Simulation summary

With r²SCAN+rVV10 shifted to the HSE06 gap, we obtain for triclinic C31H41ClCuN5O in P1 a refractive index at 589 nm normal to the ab plane of 1.68, an index of refraction at 33° to the a-axis for a wavelength of 589 nm of 1.73 and a refractive index at 589 nm for light polarized at 36° to b of 1.83. With r²SCAN+rVV10 shifted to the HSE06 gap, we obtain for RbTcBr5 in C2/c a refractive index for 589 nm light polarised parallel to the b-axis of 2.53, an index of refraction for 589 nm light polarized perpendicular to the bc-plane of 2.74 and a refractive index n in the crystallographic c direction at λ = 589 nm of 2.94. Calculations on Rb3Na3CrBr8 in C2/m with r²SCAN+U+rVV10 shifted to the HSE06 gap yield an index of refraction for 589 nm light polarized perpendicular to the bc-plane of 1.64, a refractive index for 589 nm light polarised parallel to the b-axis of 1.66 and a refractive index n in the crystallographic c direction at λ = 589 nm of 1.67. Calculations on Cs4CaNi3F12 in R-3m with r²SCAN+U shifted to the HSE06 gap yield an ordinary refractive index at 589 nm of 1.55 and a refractive index n in the crystallographic c direction at λ = 589 nm of 1.56. With r²SCAN shifted to the HSE06 gap, we obtain for tetragonal AgSrPoF in P4/nmm an ordinary refractive index at 589 nm of 2.96 and a refractive index n in the crystallographic c direction at λ = 589 nm of 2.89. Calculations on orthorhombic InZnLaS3 in Pnma with r²SCAN shifted to the HSE06 gap yield an index of refraction along a at a wavelength of 589 nm of 2.98, a refractive index for 589 nm light polarised parallel to the b-axis of 2.95 and a refractive index n in the crystallographic c direction at λ = 589 nm of 3.21. With r²SCAN+U+rVV10 shifted to the HSE06 gap, we obtain for trigonal NiTlAsBr6 in P312 an ordinary refractive index at 589 nm of 2.40 and a refractive index n in the crystallographic c direction at λ = 589 nm of 2.39. Calculations on monoclinic V2Bi5O12 in C2 with r²SCAN+U shifted to the HSE06 gap yield a 589 nm refractive index for polarization 3° off the c-axis of 2.63, a refractive index for 589 nm light polarised parallel to the b-axis of 2.66 and a 589 nm index of refraction with vibration direction approximately normal to (100) of 2.89. With r²SCAN+U shifted to the HSE06 gap, we obtain for tetragonal MnCoCuO4 in P4122 an ordinary refractive index at 589 nm of 1.97 and a refractive index n in the crystallographic c direction at λ = 589 nm of 1.73. With r²SCAN shifted to the HSE06 gap + SOC, we obtain for Rb4US5 in I4 an ordinary refractive index at 589 nm of 2.41 and a refractive index n in the crystallographic c direction at λ = 589 nm of 2.18. Calculations on monoclinic MnHClF2 in P21/m with r²SCAN+U+rVV10 shifted to the HSE06 gap yield an index of refraction for 589 nm light polarized perpendicular to the bc-plane of 1.64, a refractive index for 589 nm light polarised parallel to the b-axis of 1.66 and a refractive index n in the crystallographic c direction at λ = 589 nm of 1.68. Calculations on monoclinic C12H13ClN2O4 in P21 with r²SCAN+rVV10 shifted to the HSE06 gap yield an index of refraction at 39° to the a-axis for a wavelength of 589 nm of 1.60, a refractive index for 589 nm light polarised parallel to the b-axis of 1.81 and a 589 nm refractive index for polarization 45° off the c-axis of 2.01.